First-principles data

Task: estimate the DFT (PBEsol) result for the band of the symmetric C-H stretch of CH2 bonded to C and N (mixed with the symmetric C-H stretch of CH3 bonded to C; 2 modes per cell) at the reacting site after the step O-SiMe3* + SiH2(NEt2)2 → O-SiH2(NEt2)* + SiMe3(NEt2) (earlier: SiMe3(NMe2) binds at O-H and loses NMe2 as HNMe2) on OH-terminated α-cristobalite SiO2(101) with 4.9 single Si-OH groups per nm² (1.6 nm² per periodic cell) (remark: not checked against measurements; the product may have lower forms).
Answer: infrared band strength per cell for out-of-plane polarisation 13 km/mol

Q: What does HSE06 hybrid DFT give for Mg on Al's site next to interstitial H in wurtzite AlN (P63mc) (charge +1, spin 1/2, about Cs symmetry, nucleus: Al with 4 N at 1.87 to 1.91 Å, 1.91 Å from the atom with the most spin) (remark: the isotropic part lacks core polarization)?
A: The smallest-magnitude principal component of A(²⁷Al) is -24.3 MHz, the principal ²⁷Al hyperfine coupling of second-largest magnitude is -28.8 MHz and the principal ²⁷Al hyperfine coupling of largest magnitude is -30.0 MHz.